DFT results

Sr2ZrSnO6 (space group No. 99) by SevenNet-l3i5+D3(BJ) (machine-learned potential) → E − E(Amm2) 0.01 meV/atom